We ran r²SCAN+rVV10 on Ga2ICl7 (C2, #5) and found that its formation energy is -1.1 eV per atom.

We ran r²SCAN on TlSrPOS3 (Pnma, #62) and found that its formation energy is -1.4 eV per atom.